Simulation summary

compound; case; functional; remark; result
amorphous InGaO_x (In/Ga = 3/1); "In atom (bonded to 5 O; to 7 O without the defect; 2.69 Å from the defect) at an O vacancy (charge +2; the missing O was bonded to 4 In; nearest metals In at 2.2 Å, In at 2.4 Å, In at 2.7 Å, In at 2.7 Å and In at 3.3 Å)"; DFT-r2SCAN; "such values missed their lab check, which had only other elements; a learned potential made the glass; includes a lasting rearrangement of the glass"; "quadrupole coupling C_Q of ¹¹⁵In 153 MHz; field-gradient asymmetry η 0.79"
amorphous InGaO_x (In/Ga = 1/1); "In atom (bonded to 5 O; 3.81 Å from the defect) at an O vacancy (charge 0; the missing O was bonded to 1 In and 2 Ga; nearest metals Ga at 1.4 Å, In at 1.9 Å, Ga at 2.2 Å, In at 3.6 Å and Ga at 3.7 Å)"; HSE06 on r²SCAN geometries; "such values missed their lab check, which had only other elements; a learned potential made the glass"; quadrupole coupling C_Q of ¹¹⁵In 219 MHz